•N≡Si2Ga dangling bond with the N replaced by O, near the interface of Si₃N₄ on polar-face Al₀.₂₅Ga₀.₇₅N, a-Si₃N₄, 1.4 Å from interface 1 on metal-polar Al₀.₂₅Ga₀.₇₅N(0001) by HSE06 hybrid DFT (remark: one site in one model; one charge is only metastable; the defect moves or rebonds away from this site; its depth differs with its charge; this method missed its lab check) => thermodynamic charge-state transition energy (0/-2) from the valence band top of Al₀.₂₅Ga₀.₇₅N 3.83 eV